When Co₈Si (I4/mmm) is calculated with DFT (r2SCAN), the shear modulus is 88 GPa and the elastic modulus (E) is 230 GPa.

When ZrMoO5 (P-1) is calculated with r2SCAN+rVV10, the theoretical band gap is 1.58 eV.

When CuSiO3 (C2/c) is calculated with a test of r2SCAN+U's magnetic order (no splitting calculated) (remark: not an altermagnet), the mean altermagnetic spin-splitting energy calculated with the HSE06 hybrid functional is 0.000 eV.

When In₂CoTb (Pmma) is calculated with DFT (r2SCAN) (remark: 4f moments left out; the magnetic order is undecided), the maximum local magnetic moment is 1.94 μ_B, the net magnetization is 0.00 T, the magnitude of the spin polarization at the Fermi level is 0.00 % and the energy of the lowest non-ferromagnetic order relative to the ferromagnetic state is -1 meV per magnetic atom.

When Mg₆As (Pmmn) is calculated with DFT (r2SCAN), the cell volume per atom is 23.0 Å³/atom.

When Y₅Gd₃Ba₄O₁₅ (Pm) is calculated with DFT (r2SCAN), the bulk modulus is 114 GPa.

We ran DFT (r2SCAN) on Ba2GaO3 (Pc) and found that its cell volume per atom is 20.1 Å³/atom.

When Tc₂BiNaO₆ (R32) is calculated with SCAN, the formation enthalpy is -1.59 eV/atom.

We ran DFT (r2SCAN) on FeVSi (Pnma) and found that its bulk modulus is 172 GPa.

We ran hybrid DFT (HSE06) on LiAgSn2F10·2H2O (P1) and found that its theoretical minimum direct band gap is 4.20 eV and its theoretical band gap with SOC is 4.13 eV.

When WVN₃ (R3̄) is calculated with r2SCAN+rVV10, the mass density is 9.12 g/cm³, the E_hull (compound itself excluded from the hull) is 190 meV per atom, the E_coh is 6.24 eV/atom and the DOS(EF) is 0.33 per eV per atom.

We ran DFT (r2SCAN) on ZrHf₂FeN₅ (P6₃/mmc) and found that its formation enthalpy is -1.27 eV/atom.

When Ga₂Cu₂TiMgLi₂ (P4̄m2) is calculated with DFT (PBEsol), the theoretical band gap is 0.00 eV.

When BeFe₃Si₂ (P3̄m1) is calculated with DFT (PBEsol), the cell volume per atom is 9.7 Å³/atom.

When double perovskite OsYBa₂O₆ is calculated with DFT (r2SCAN), the formation enthalpy is -2.78 eV/atom.

We ran DFT (r2SCAN) on GaCo₈ (I4/mmm) and found that its bulk modulus is 197 GPa.

We ran r2SCAN+rVV10 on CuPt₄Sb₃ (P6₃/mmc) and found that its mass density is 13.00 g/cm³, its E_hull (compound itself excluded from the hull) is 41 meV per atom, its E_coh is 4.95 eV/atom and its DOS(EF) is 0.31 per eV per atom.

We ran r2SCAN+rVV10 on NiBi₂SiS₆ (Pnma) and found that its theoretical minimum direct band gap is 1.03 eV.

When the BeFeMn₂(010) surface (Imm2) is calculated with DFT (r2SCAN), the work function is 4.29 eV.

We ran DFT (r2SCAN) on Al₂Zn₂O₅ (I2₁2₁2₁) and found that its formation enthalpy is -2.54 eV/atom.

When magnesium metagermanate (MgGeO₃) (C2/m) is calculated with a fit to the RPA's screening (on r2SCAN's bands), the screening parameter μ is 1.45 Å⁻¹.

We ran r2SCAN+D4 on W₂₆S₅₃ (Cm) and found that its theoretical band gap is 1.39 eV.

When NiSi₂S₅ (Pnma) (spin polarisation off) is calculated with r2SCAN+rVV10, the mass density is 2.78 g/cm³ and the E_coh is 4.37 eV/atom.

When ZrMgY₂Te₆ (P2) (spin polarisation off) is calculated with r2SCAN+rVV10, the mass density is 5.43 g/cm³ and the E_coh is 4.46 eV/atom.